When an adlayer of NH3 on Ir(100) (1.19 nm² cell) is calculated with rev-vdW-DF2, the mean energy of adsorption per adsorbed species at 0.8 nm⁻² (more negative = stronger binding, zero = unbound) is -1.39 eV, the mean energy of adsorption per adsorbed species at 3.4 nm⁻² (more negative = stronger binding, zero = unbound) is -1.16 eV, the mean energy of adsorption per adsorbed species at 5.0 nm⁻² (more negative = stronger binding, zero = unbound) is -0.95 eV and the mean energy of adsorption per adsorbed species at 6.7 nm⁻² (more negative = stronger binding, zero = unbound) is -0.77 eV.

When AlCl-covered Al-terminated Ni2Al3(10-11) (lateral cell area: 1.21 nm²) is calculated with rev-vdW-DF2 (remark: not checked against measurements; lies above a mixture of thinner and denser layers in rev-vdW-DF2), the mean energy of adsorption per adsorbed species at 4.1 nm⁻² (more negative = stronger binding, zero = unbound) is -2.05 eV.

We ran optB88-vdW//rev-vdW-DF2 on adsorbed AlF on the (100) surface of rhodium (lateral cell area: 1.16 nm²) (remark: not checked against measurements) and found that its mean energy of adsorption per adsorbed species at 0.9 nm⁻² (more negative = stronger binding, zero = unbound) is -3.55 eV, its mean energy of adsorption per adsorbed species at 3.4 nm⁻² (more negative = stronger binding, zero = unbound) is -3.80 eV, its mean energy of adsorption per adsorbed species at 6.9 nm⁻² (more negative = stronger binding, zero = unbound) is -3.80 eV, its mean energy of adsorption per adsorbed species at 8.6 nm⁻² (more negative = stronger binding, zero = unbound) is -3.77 eV, its mean energy of adsorption per adsorbed species at 10.3 nm⁻² (more negative = stronger binding, zero = unbound) is -3.75 eV and its mean energy of adsorption per adsorbed species at 11.2 nm⁻² (more negative = stronger binding, zero = unbound) is -3.67 eV.

When adsorbed CO on the Si/Ti-terminated (0001) surface of Ti5Si3 (lateral cell area: 1.44 nm²) is calculated with RPBE//rev-vdW-DF2 (remark: not checked against measurements; the program warned about an electronic state), the mean energy of adsorption per adsorbed species at 0.7 nm⁻² (more negative = stronger binding, zero = unbound) is -1.80 eV.

When an adlayer of NH3 on Al/Cu-terminated η2-CuAl(001) (axes b < c < a) (lateral cell area: 1.23 nm²) is calculated with rev-vdW-DF2 (remark: not checked against measurements), the mean energy of adsorption per adsorbed species at 0.8 nm⁻² (more negative = stronger binding, zero = unbound) is -1.14 eV, the mean energy of adsorption per adsorbed species at 4.1 nm⁻² (more negative = stronger binding, zero = unbound) is -0.92 eV, the mean energy of adsorption per adsorbed species at 5.7 nm⁻² (more negative = stronger binding, zero = unbound) is -0.76 eV and the mean energy of adsorption per adsorbed species at 6.5 nm⁻² (more negative = stronger binding, zero = unbound) is -0.67 eV.

We ran rev-vdW-DF2 on an adlayer of CH3 on Al-terminated D023-ZrAl3(110) (1.47 nm² cell) (remark: not checked against measurements) and found that its mean energy of adsorption per adsorbed species at 0.7 nm⁻² (more negative = stronger binding, zero = unbound) is -2.19 eV, its mean energy of adsorption per adsorbed species at 2.7 nm⁻² (more negative = stronger binding, zero = unbound) is -2.17 eV, its mean energy of adsorption per adsorbed species at 4.1 nm⁻² (more negative = stronger binding, zero = unbound) is -2.12 eV, its mean energy of adsorption per adsorbed species at 8.2 nm⁻² (more negative = stronger binding, zero = unbound) is -1.98 eV and its mean energy of adsorption per adsorbed species at 9.5 nm⁻² (more negative = stronger binding, zero = unbound) is -1.90 eV.